crystal, functional, C-F separation at the saddle point for the dissociating bond [Å], "ν_imag of the transition state (magnitude, slab frozen) [cm^-1]", net adsorbate charge at the transition state from Bader analysis [e], zero-point energy correction to the forward activation energy [eV]
C–F bond scission of adsorbed CF to C* and F* on Ir(100), rev-vdW-DF2, 1.84, 292, -0.84, -0.05